DFT results

Calculations on O interstitial defect in the vicinity of the orthorhombic HfO<sub>2</sub>(100)/a-SiO<sub>2</sub> interface (1.3 Å into the amorphous SiO2 from interface 1, bonded to 1 O + 1 Si at charge 0, bonded to 1 Hf + 1 Si at charge -2) with HISS (remark: one site in one model; the same calculation in HSE06 missed its lab check) yield a position of the 0/-2 level above the valence-band top of orthorhombic HfO<sub>2</sub> of 2.81 eV.